Calculated properties

According to HSE06, a slab model of the (100) surface of FePt8 (parent-cubic {110} orientation, thickness of about 8 Å, with replacement of the outermost platinum by palladium) (remark: doubtful) has a work function φ of 4.5 eV.
According to HSE06, orthorhombic V5FeC2 (space group Pmn21) has a DOS near EF (about ±0.4 eV) of 0.569 states/eV per atom and an energy relative to the composition-weighted average of V3C and Fe3C in their Pnma forms of 155.7 meV per atom.
According to DD-r²SCANH, an Al atom occupying a Sn lattice site (AlSn) in cubic FrSnBr3 (space group Pm-3m) (25% Al doping) has a calculated HOMO-LUMO gap of 0.000 eV.
At the PBEsol level, a slab model of the (101) surface of Fe2Co2Pd (thickness t ≈ 11 Å (ordered-cell indices), Mn substitution at the outermost Co sites) shows a magnetic moment of 2.0 μ_B/atom.
According to HSE12s, the (110) monoclinic Ti3V2N4 surface (space group C2/m) (film thickness 11.1 Å) has a calculated band gap Eg of 0.0 eV.
At the HISS+SOC level, the (10-10) hexagonal Mg3Y3Pt2Al surface (space group P-62m) (film thickness 19.3 Å) (remark: doubtful: it includes the strain energy of another functional's geometry) shows a γ_surf of 1.3 J m⁻².
According to HSE06, the (10-10) surface of ScOsGe (space group P-62m) (12.0 Å film) has a DOS near EF (about ±0.2 eV) of 0.276 states/eV per atom.
According to rev-vdW-DF2, an Au atom occupying a Ge lattice site (AuGe) in stannite-type Cu2ZnGeSe4 (on 1 of 4 sublattice sites) (remark: doubtful: a missing or small moment may come from starting with too little spin, or none) has a calculated HOMO-LUMO gap of 0.000 eV.
According to HISS, tetragonal YCu4Al2 (space group I4/mmm) has a calculated band gap Eg of 0.0 eV.
At the PBEsol level, the (11-20) trigonal CsKCd2Sb2 surface (space group P-3m1) (film thickness 4.8 Å) shows an E_vac − E_VBM of 3.1 eV.
According to r2SCAN, the (10-10) trigonal Ta2W surface (space group P-3m1) (film thickness 7.9 Å) has a mean NN distance of 2.685 Å, a geometric slab thickness excluding atomic radii of 6.339 Å and a smallest interatomic separation of 2.639 Å.
At the HSE06 level, the (001) orthorhombic V11Ru surface (space group Immm) (film thickness 6.2 Å) shows a calculated band gap Eg of 0.0 eV.
According to HSEsol, the (110) surface of Pb4GeTe5 (space group I4) (7.1 Å film) has a calculated direct gap Eg,dir of 1.714 eV.
At the HSE06 level, the (110) FeB-type TiSi surface (film thickness 7.9 Å) (remark: doubtful: it includes the strain energy of another functional's geometry) shows a γ_surf of 2.0 J m⁻².
At the PET-OMat-S (machine-learned potential) level, rhombohedral RuNi4Si10 (space group R-3m) shows an enthalpy of formation of -0.3 eV per atom.
At the rMS-RPBEl level, a neutral native P interstitial (P_i) in orthorhombic In3AlPSb3 (space group Pmm2) (32-atom supercell, elemental reference states) (remark: doubtful: it includes the strain energy of another functional's geometry) shows a formation enthalpy of 1.9 eV.